First-principles data

| Compound | Symmetry | Method | Formation energy from the elements [eV/atom] |
|---|---|---|---|
| ReNbS3Te | P3m1, no. 156 | PBE+D3(BJ) | -0.55 |